First-principles data

r2SCAN predicts that ZnGa$_{14}$Al (#123) has a volume of 17.4 Å³/atom. r2SCAN+rVV10 predicts that RbLaSe2 (R-3m) has an electrons per atom (filled shells, Rb 4p) of 6.0, a band centre from the valence band top (filled shells, Rb 4p) of -10.04 eV, an electrons per atom (filled shells, La 5d) of 1.7, an electrons per atom (filled shells, La 4f) of 0.2, a band centre from the valence band top (filled shells, La 4f) of -0.56 eV and an electrons per atom (filled shells, Se 4p) of 4.9.